In$_5$AlP$_4$Sb$_2$ [P3m1] by SevenNet-l3i5 (machine-learned potential) → shear modulus (VRH average) 21.70 GPa, isotropic Young's modulus in the Voigt–Reuss–Hill (VRH) scheme 56.88 GPa, C$_{11}$ 80.47 GPa, C$_{12}$ 33.89 GPa, C$_{13}$ 30.86 GPa, C$_{33}$ 100.3 GPa
AlGaS3 [Pmm2] by PET-OMAD-S (machine-learned potential) → shear modulus (VRH average) 19.41 GPa, isotropic Young's modulus in the Voigt–Reuss–Hill (VRH) scheme 48.16 GPa, isotropic Poisson ratio (VRH) 0.241, polycrystalline longitudinal elastic wave velocity v$_l$ 4.344 km/s, S-wave velocity of the polycrystalline material 2.538 km/s, elastic Debye temperature θ$_D$ 302.5 K
CoTiO3 [Pnma] by PET-OMat-S (machine-learned potential) → shear modulus (VRH average) 78.68 GPa, isotropic Young's modulus in the Voigt–Reuss–Hill (VRH) scheme 207.7 GPa, isotropic Poisson ratio (VRH) 0.320, polycrystalline longitudinal elastic wave velocity v$_l$ 7.665 km/s, S-wave velocity of the polycrystalline material 3.945 km/s, elastic Debye temperature θ$_D$ 607.1 K; vs observed: CoTiO3 (ilmenite structure, R-3): longitudinal speed of sound 7.37 km/s (polycrystal)
ZnHg$_4$SeTe$_4$ [Imm2] by Stillinger-Weber (force field) → shear modulus (VRH average) 15.95 GPa, isotropic Young's modulus in the Voigt–Reuss–Hill (VRH) scheme 42.89 GPa, isotropic Poisson ratio (VRH) 0.344, polycrystalline longitudinal elastic wave velocity v$_l$ 2.955 km/s, S-wave velocity of the polycrystalline material 1.439 km/s, elastic Debye temperature θ$_D$ 152.6 K
TaIr3 [Pmmn] by PET-OMat-S (machine-learned potential) → shear modulus (VRH average) 158.8 GPa, isotropic Young's modulus in the Voigt–Reuss–Hill (VRH) scheme 409.2 GPa, frequency of the highest optical mode at Γ in the computed cell 179.6 1/cm, isotropic Poisson ratio (VRH) 0.288, polycrystalline longitudinal elastic wave velocity v$_l$ 5.074 km/s, S-wave velocity of the polycrystalline material 2.768 km/s
SbNi$_2$GaO$_6$ [R3] by GGA-PBEsol → shear modulus (VRH average) 82.15 GPa, isotropic Young's modulus in the Voigt–Reuss–Hill (VRH) scheme 216.3 GPa, C$_{11}$ 318.9 GPa, C$_{12}$ 153.3 GPa, C$_{13}$ 140.4 GPa
RbBrF2 [R-3m], on the lattice of CsBrF2 by vdW-DF-cx → shear modulus (VRH average) 2.11 GPa, isotropic Young's modulus in the Voigt–Reuss–Hill (VRH) scheme 5.79 GPa, C$_{11}$ 12.88 GPa, C$_{12}$ 3.64 GPa, C$_{13}$ 5.23 GPa
Zr$_3$TiAs$_4$ [P3m1] by SevenNet-l3i5 (machine-learned potential) → shear modulus (VRH average) 49.65 GPa, isotropic Young's modulus in the Voigt–Reuss–Hill (VRH) scheme 129.9 GPa, C$_{11}$ 155.1 GPa, C$_{12}$ 77.19 GPa, C$_{13}$ 98.68 GPa, C$_{33}$ 164.0 GPa